Crystal; Symmetry; System; Method; Remark; Harmonic average of the effective mass of holes over crystal directions [m₀]
cesium sodium lead iodide (Cs2NaPb3I9); P-3m1; -; GGA-PBE; -; 0.167
RbOH; Cmcm; ε_biax = +2% in the (001) plane; GGA-PBE; doubtful; 2.147